compound  space group  functional  net magnetic moment μ [μ_B/atom]
tetragonal Co₂PdPt  I4/mmm  PBE  1.13